First-principles data

crystal & space group & system & theory & remark & result \\
\hline
zinc-blende GaAs & F-43m & Se on As's site next to a vacancy of Ga, charge -1, spin 1/2, about Cs symmetry & DD-PBE0 on HSE06 geometries & probably depends on the cell's size & total arsenic spin population 0.83 electrons; total gallium spin population 0.16 electrons; total selenium spin population 0.01 electrons \\
beta-gallium oxide & - & $\mathrm{Be_{Ga}}$, Ga tetrahedral site, q = +1, defect density 1e20 cm⁻³, without phonon–carrier scattering, orientation-averaged & HSE06 (partly with r²SCAN force constants) + T-matrix and Boltzmann transport & the same calculation in r2SCAN missed its lab check on dopants that give free carriers; the defect's scattering is probably a little low; probably a little high, from the phonon mesh & relative lowering of the 300 K lattice thermal conductivity 21 %; 1/κ$_{defective}$ − 1/κ$_{pristine}$ at 300 K 17 m K/kW \\
Al$_{3}$Ti (titanium trialuminide) & I4/mmm & Ti randomly substituted for Al, D0_22, concentration 12.0/100 of all sites, i.e. 16% of the Al sublattice, initialized ferromagnetically & GGA-PBEsol & from only two cells; relaxed without spin & RMS atomic displacement from lattice sites 0.06 Å; maximum principal strain relative to the perfect crystal at equal volume, in any cell, ±2 percentage points 1.9 % \\
monoclinic HfO2(001) between Ti3AlC(001) electrodes & - & O atom (bonded to 3 Hf at 2.01 to 2.22 Å; 2.9 Å from the defect's centre; 4.8 Å into the monoclinic HfO2(001) from the electrode's outer plane) at Cl on O's site (2.2 Å into the monoclinic HfO2(001) from the electrode's outer plane) in a stack & LAK ΔSCF on r²SCAN geometries & atoms' shifts narrowly missed their lab check; one small model of the interface; the stack's own moments are left out; the shift's zero is unsure by a few tenths of an eV & O 1s core-level shift relative to the mean binding energy 3 to 5.5 Å from the metal in defect-free monoclinic HfO$_{2}$(001) -0.30 eV \\
a shorted capacitor of polar (Pca21) HfO2 (001) between W(110) electrodes & - & 8 cation planes thick, bcc W strained to fit the film, abrupt single-domain model, polarization counted from cubic fluorite, with 1/2 O removed and 1/2 N added for each outermost cation at its top interface, polarized away from the top interface & RPBE on r²SCAN+rVV10 geometries & the same calculation in HSE06 missed its lab check & electron Schottky barrier height with polarization pointing away from the interface 1.65 eV; electron Schottky barrier height with polarization pointing toward the interface 2.18 eV; hole barrier height for polarization directed away from the interface 2.94 eV; hole SBH at the interface on the head side of the polarization vector 2.41 eV \\
C & Fd-3m & B on C's site next to B on C's site, charge 0, D3d symmetry, atom: the other of the defect's two B, with 3 C and 1 B as neighbours & r²SCAN & - & largest principal self-force constant with all other atoms frozen 44.1 eV/Å²; intermediate principal value of the onsite force-constant tensor Φ$_{ii}$ (all other atoms clamped) 43.0 eV/Å²; lowest eigenvalue of the single-atom Hessian (all other atoms frozen) 16.9 eV/Å² \\
ZnInGaO$_{4}$ (indium gallium zinc oxide) & R3m & $\mathrm{Sb_{In}}$, ordered approximant, net defect charge +2 e, 1×10²⁶ defects/m³, e-ph scattering omitted & HSE06 (partly with r²SCAN force constants) + T-matrix and Boltzmann transport & the same calculation in r2SCAN missed its lab check on dopants that give free carriers; the defect's scattering is probably a little low; the real, disordered material conducts heat much less well & mean phonon-defect scattering rate τ⁻¹ at a frequency of 0.5 THz 0.015 ns⁻¹; mean phonon-defect scattering rate τ⁻¹ at a frequency of 1 THz 0.22 ns⁻¹; mean phonon-defect scattering rate τ⁻¹ at a frequency of 1.5 THz 1.0 ns⁻¹; mean phonon-defect scattering rate τ⁻¹ at a frequency of 2 THz 3.3 ns⁻¹ \\
O-covered Ir(111) (0.25 ML, fcc sites, 2×2) & - & F atom (bonded to C; one of 5 alike) of intact adsorbed hexafluorobutadiene, θ = 0.98 nm⁻² & PBEsol ΔSCF on r²SCAN+rVV10 geometries & not checked against measurements; at best metastable, as a reacted form is lower; a bond of the surface opens & ΔE$_{B}$(F 1s) + Φ(adsorbate-free surface), relative to the average over 5 F bonded to C in gaseous C$_{4}$F$_{6}$ -2.56 eV \\
α-arsenic triselenide & - & $\mathrm{Ca_{As}}$, Wyckoff site 4e with 3 Se neighbors at an average distance of 2.42 Å, chemical potentials set to those of the pure elements & HSE & not checked against measurements & energy of defect formation with the Fermi level at the gap centre -2.74 eV; q minimizing the formation energy E$_{f}$(q) at E$_{F}$ = E$_{g}$/2 above the VBM -1 e; energy of formation for net charge +3 with the electron chemical potential at the VBM -3.75 eV; energy of formation for net charge +1 with the electron chemical potential at the VBM -3.53 eV; energy of formation for net charge -1 with the electron chemical potential at the VBM -1.72 eV \\
2H-aluminum nitride & - & ($\mathrm{V_{N}}$–$\mathrm{Y_{Al}}$) defect complex, charge -1, spin 1, about Cs symmetry, nucleus: Al with 3 N at 1.90 to 1.95 Å, 2.91 Å from the atom with the most spin, mean of 2 alike & r²SCAN on HSE06 geometries & the ground state is unsure; the isotropic part lacks core polarization & ²⁷Al Fermi contact coupling A$_{iso}$ 152 MHz; ²⁷Al dipolar hyperfine coupling b (A$_{∥}$ = a$_{iso}$ + 2b) 9.23 MHz \\
rearranged fluorinated h-La$_{2}$O$_{3}$(0001) (with F) plus 5.0 nm⁻² of adsorbed HF & - & periodic surface cell, 1.20 nm² in area & r²SCAN+rVV10 & a rebuilt layer, which a real surface needn't reach; from a provisional projection & ICOHP(F-La), mean for added F bonded to 2 La -3.28 eV; mean ICOBI per F–La bond, added F with 2 La neighbors 0.38 \\
tetragonal P4mm BaTiO$_{3}$(001) ferroelectric capacitor with Cr(001) electrodes under short-circuit boundary conditions & - & 16 cation planes thick, ending in TiO2 below and BaO above, bcc Cr strained to fit the film, abrupt single-domain model, polarized away from the top interface, reached by spontaneous reversal from the opposite polarity, planes counted from the interface that the polarization points away from & r²SCAN+rVV10 & not checked against measurements & average cation Bader charge in cation layer 7 1.56 e; average cation Bader charge in cation layer 8 2.28 e; average cation Bader charge in cation layer 9 1.56 e; average cation Bader charge in cation layer 10 2.28 e; average cation Bader charge in cation layer 11 1.56 e; average cation Bader charge in cation layer 12 2.28 e \\
C on Si's site near the interface of nitrided SiO2 on 4H-SiC(11-20) & - & 0.9 Å into the 4H-SiC from interface 1, at a site bonded to 1 C + 2 N + 1 O & HSE & one site in one model; this method missed its lab check & C$\bar{1}$3 Fermi contact hyperfine constant A$_{iso}$ of the most spin-polarized atom, charge state +1 79.2 MHz \\
gaseous BMe2(NHMe) & - & name: dimethyl(methylamino)borane & binary-encounter-Bethe (BEB) theory on G0W0 levels//ωB97X-D3(BJ) & not checked against measurements & electron energy at the peak of the ionisation cross section 72 eV \\
hexagonal Ru & #194 & Ti on one Ru site paired with Cl displaced from the center of a second, vacant Ru site, 96-site supercell, pair separation 3.71 Å, lattice-site separation 4.27 Å, 3 common host neighbors, Cl coordinated by 3 Ru & PBEsol on rescaled r²SCAN geometries & the same calculation in r2SCAN missed its lab check on indium's pairs in Cu and Ag; may include binding to the vacancy beside Cl & binding energy E$_{b}$ (positive values indicate an attractive interaction) -0.026 eV \\
amorphous Ga-Zn-O with Ga:Zn = 2:1 & - & Zn atom (bonded to 4 O; 2.93 Å from the defect) at interstitial H (charge +1; as a hydroxyl; nearest metals Ga at 2.5 Å, Ga at 2.6 Å, Ga at 2.7 Å, Zn at 2.9 Å and Ga at 2.9 Å) & HSE06 on r²SCAN geometries & such values missed their lab check; a learned potential made the glass; includes a lasting rearrangement of the glass & electric quadrupole interaction constant C_Q(⁶⁷Zn) -28.6 MHz \\
TiSi$_{2}$ (titanium disilicide) & P6$_{2}$22 & C40 phase, pure shear stress on the (0001) plane in the [$\bar{1}$2$\bar{1}$0] direction & r²SCAN & - & volumetric strain at a shear strain of 1.4% 0.0 %; volumetric strain at a shear strain of 3.5% 0.0 %; volumetric strain at a shear strain of 7% 0.0 %; volumetric strain at a shear strain of 10.5% 0.0 %; volumetric strain at a shear strain of 14% -0.1 %; volumetric strain at a shear strain of 17.5% -0.1 % \\
dissociation step *Al(C$_{2}$H$_{5}$)$_{2}$F → *Al(C$_{2}$H$_{5}$)F + *C$_{2}$H$_{5}$ on the (110) facet of RuAl terminated by both Al and Ru & - & - & optB88-vdW//rev-vdW-DF2 & this method puts whole depositions too far uphill & surface reaction energy ΔE, each adsorbate in its own cell -0.13 eV \\
RuTi & Pm$\bar{3}$m & interstitial N diffusion, p(NH$_{3}$) = p(H$_{2}$) = 1 bar, assuming a dilute solution and no compound formation & r²SCAN + harmonic transition-state theory & not checked against measurements & base-10 logarithm of the permeability in atoms per meter per second at 100 °C -9.7 \\
S-doped 2H-MoTe$_{2}$ (P63/mmc) with 2.08% of Te sites substituted (5.4×10²⁰ cm⁻³) & - & bulk layered compound, periodic impurities in the neutral charge state, lattice vectors from r2SCAN+rVV10 before doping, SOC off & LAK on r²SCAN+rVV10 geometries & not checked against measurements & K electron valley energy relative to the conduction band bottom in the undoped host 0.172 eV; Δ energy of the K conduction valley above the CBM, doped vs. undoped -0.030 eV; undoped-host depth of the valence-band extremum at K below the valence-band edge 0.025 eV; change on doping of the energy by which the K valence valley sits below E$_{V}$ 0.034 eV \\
bare Mo(110) & - & C atom (bonded to 3 H and O; one of 3 alike) of intact adsorbed Si(nPr)(OMe)3, coverage 0.65 per nm² & RPBE ΔSCF on r²SCAN+rVV10 geometries & not checked against measurements; at best metastable, as a reacted form is lower & core-level C 1s binding-energy shift (relative to C bonded to 3 H and O in gaseous Si(nPr)(OMe)3, a mean over 3 such atoms, after adding the adsorbate-free surface's work function) -0.94 eV \\
amorphous In-Ga-Zn oxide (In:Ga:Zn = 1:4:1) & - & O atom (bonded to 2 Ga and 1 Zn; 3.72 Å from the defect) at interstitial H (charge -1; as H on metal; nearest metals In at 1.9 Å, Ga at 1.9 Å, Zn at 2.6 Å, Ga at 2.8 Å and Zn at 3.1 Å) & HSE06 on r²SCAN geometries & such values missed their lab check; a learned potential made the glass; usually not the lowest form at this charge; includes a lasting rearrangement of the glass & ¹⁷O NMR quadrupolar coupling parameter C_Q 4.82 MHz \\
Hf$_{0.5}$Zr$_{0.5}$O$_{2}$:Ce (Pca2₁, Ce on 6.25% of cation sites) & - & (001) film with ε$_{xx}$ = ε$_{yy}$ = +3% in the film plane, one Hf$_{15}$Zr$_{15}$Ce$_{2}$O$_{64}$ SQS supercell, homogeneous reversal, former spacer layers carrying the polarization afterwards and former polar layers acting as spacers & r²SCAN & not checked against measurements & transition-state energy for polarization switching, relative to the initial polar state 1.2 meV per formula unit; E$_{reversed}$ − E$_{initial}$ (dopants fixed in place) -0.3 meV per formula unit; spontaneous polarisation along c, taken as half the switched charge 34.2 μC/cm2 \\
the reaction Ni(CH2CHCH2)(Cp)* → Ni(CH2CHCH2)* + (Cp)* on Al/Ni-terminated NiAl(110) precovered with 10.7 H per nm² & - & 0.94 nm² cell & harmonic transition-state theory on RPBE//rev-vdW-DF2 & a lower path may have been missed; DFT didn't follow the whole path; may be too fast, as any rise to the separated fragments isn't counted; the reactant is unbound in this method, so this means little & base-10 logarithm of the forward reaction rate constant in s⁻¹ at 200 °C 0.8; base-10 logarithm of the forward reaction rate constant in s⁻¹ at 300 °C 2.9; base-10 logarithm of the forward reaction rate constant in s⁻¹ at 400 °C 4.3 \\